interstitial O in amorphous In-Zn oxide (In:Zn = 1:3), charge 0, as a peroxide ion, with O bonded to Zn at 2.01 Å, Zn at 2.09 Å, In at 2.21 Å, and O bonded to Zn at 1.97 Å, In at 2.15 Å by DFT-r2SCAN (remark: a learned potential made the glass) → internuclear separation of the bonded O–O pair 1.464 Å, highest harmonic LVM wavenumber of the defect in a rigid host 904 1/cm, mean Bader charge on those oxygen atoms -0.70 e
interstitial O in amorphous In-Ga-Zn oxide (In:Ga:Zn = 2:1:2), charge 0, as a peroxide ion, with O bonded to Ga at 1.88 Å, In at 2.24 Å, and O bonded to In at 2.19 Å, In at 2.24 Å by DFT-r2SCAN (remark: a learned potential made the glass) → internuclear separation of the bonded O–O pair 1.493 Å, highest harmonic LVM wavenumber of the defect in a rigid host 864 1/cm, mean Bader charge on those oxygen atoms -0.70 e